Simulation summary

Q: What does HSE06 give for orthorhombic RbSm₂CuS₄ (No. 63)?
A: The Δn at 248 nm (HSE06 bands) is 0.506 and the HSE06 refractive index at 248 nm is 2.48.

Q: What does HSE06 give for AuInSe2 (I-42m)?
A: The Δn at 248 nm (HSE06 bands) is 0.414 and the HSE06 refractive index at 248 nm is 2.92.

Q: What does HSE06 give for tetragonal In₂Se₂S (No. 109)?
A: The Δn at 248 nm (HSE06 bands) is 0.151 and the HSE06 refractive index at 248 nm is 2.89.

Task: estimate the HSE06 result for zinc telluride (ZnTe).
Answer: Δn at 248 nm (HSE06 bands) 0.000 and HSE06 refractive index at 248 nm 3.78

Task: estimate the HSE06 result for tetragonal zirconium silicate (ZrSiO₄) (No. 141).
Answer: Δn at 248 nm (HSE06 bands) 0.065 and HSE06 refractive index at 248 nm 2.04

Q: What does HSE06 give for tetragonal Al₂GeTe (No. 122)?
A: The Δn at 248 nm (HSE06 bands) is 0.282 and the HSE06 refractive index at 248 nm is 2.64.

Task: estimate the HSE06 result for cubic SnN₂ (No. 205).
Answer: Δn at 248 nm (HSE06 bands) 0.000 and HSE06 refractive index at 248 nm 3.00

Q: What does HSE06 give for Cu2HgSiS4 (Pmn21)?
A: The Δn at 248 nm (HSE06 bands) is 0.119 and the HSE06 refractive index at 248 nm is 3.06.

Q: What does HSE06 give for kesterite Cu2ZnGeS4 (I-4)?
A: The Δn at 248 nm (HSE06 bands) is 0.046 and the HSE06 refractive index at 248 nm is 2.89.

Task: estimate the HSE06 result for tetragonal Ga₂GeTe (No. 122).
Answer: Δn at 248 nm (HSE06 bands) 0.182 and HSE06 refractive index at 248 nm 2.50